Within HSE, tetragonal As4B3Sc (No. 115) is found to have a computed bandgap of 0.0 eV.
tetragonal LuTaO4 (lutetium tantalum oxide) (No. 88) was studied in r²SCAN, where its computed bandgap equals 4.9 eV.
Within GGA-PBEsol, Zn2SnSiAs4 (I-4) is found to have a computed E_g^dir of 0.496 eV.
Within r²SCAN, Ti2InN (P63/mmc) is found to have a lowest zone-center optical phonon frequency (negative if imaginary) of 67.36 cm-1.
rhombohedral Al4CdP4Se (No. 160) was studied in GGA-PBEsol, where its elastic Debye temperature θ_D equals 404.1 K.
orthorhombic ScSi (scandium silicide) (No. 62) (fixed TiSi cell) was studied in rev-vdW-DF2, where its computed bandgap equals 0.0 eV. When unstrained ScSi (Cmcm) is measured, the band gap is 0 eV (metallic, no gap).
cubic Sr2FeH6 (strontium iron hydride) (No. 225) was studied in GW (G0W0 from PBE), where its computed E_g^dir equals 2.498 eV.
Within r²SCAN, rhombohedral V-Mo compound VMo4 (No. 166) is found to have a phonon-induced electrical resistivity parallel to the basal plane at 300 K of 5.442 uOhm cm, a c-axis electron-phonon resistivity at 300 K of 5.565 uOhm cm, an EPC constant λ of 0.275 and an electron mean free path at 300 K of 15.55 nm.
tetragonal Br5PRb2 (No. 107) was studied in GGA-PBEsol (remark: without LO-TO splitting), where its top zone-centre optical mode equals 376 cm-1.
rhombohedral MgO6S2 (No. 146) was studied in rVV10, where its isotropic shear modulus μ (Hill approximation) equals 12.56 GPa, its Young's modulus E in the Hill approximation equals 30.94 GPa, its elastic stiffness constant C11 equals 71.94 GPa, its elastic stiffness constant C12 equals 11.24 GPa and its elastic stiffness constant C13 equals -1.96 GPa.
Within r2SCAN+D3(BJ), K2SbO3F (I4mm) is found to have an ε_∞ (isotropic average) of 2.996, a long-wavelength refractive index n_∞ averaged over polarisation directions of 1.731 and an optical birefringence (extraordinary minus ordinary) of -0.137.
orthorhombic Hg3Zn2S5 (mercury zinc sulfide) (No. 44) was studied in PET-MAD-S 1.6 (machine-learned potential) (remark: without LO-TO splitting), where its top zone-centre optical mode equals 307 cm-1.
Within PBEsol+DMFT, CrNi (P4/mmm) is found to have a maximum long-time d-shell magnetic moment in the paramagnetic phase of 0.436 Bohr magnetons, a maximum short-time (τ = 0) d-shell moment of 2.063 Bohr magnetons and a quasiparticle mass renormalization of 1.504.
Within r²SCAN, tetragonal TiNb2N (titanium niobium nitride) (No. 129) is found to have a mass density of 7.306 g/cm3, a mean nearest-neighbor separation of 2.220 Å, a cell parameter a of 3.140 Å, a c lattice constant of 11.42 Å and an average Ti-site bond length (5 nearest neighbors) of 2.179 Å.
PbCd5S6 (R3) was studied in SevenNet-0 (machine-learned potential) (remark: without LO-TO splitting), where its top zone-centre optical mode equals 267 cm-1.
Sr2Mg2PdPtSi4 (C222) was studied in DFT-LDA, where its DOS within ~0.4 eV of E_F equals 0.361 states/eV per atom.